revPBE run on SnSiO4 in Cmmm, #65 finished: calculated lowest direct bandgap = 1.600 eV